Computed values

## Na2LuMoO8P in Ibca, Ho at the Na position
DD-RSH-CAM results
remark: 4f levels left out
transition level above valence band (+2/+1): 5.54 eV
transition level below conduction band (+2/+1): 2.66 eV
transition level above valence band (+1/0): 6.10 eV
transition level below conduction band (+1/0): 2.09 eV

## WYN3 in C2/c, self-trapped hole polaron
r²SCAN results
remark: no self-trapped carrier was found
trapping energy: 0.00 eV

## CdAlSbTe in R3m, Pm on Cd's site, in the growth that favours it most
r2SCAN+rVV10 with HSE06 band edges results
remark: further charges may be stable
formation energy with Fermi level in mid gap: 1.94 eV

## TbIrSi3 in I4mm, (101) surface, ending in Tb over Si
r²SCAN results
work function: 2.70 eV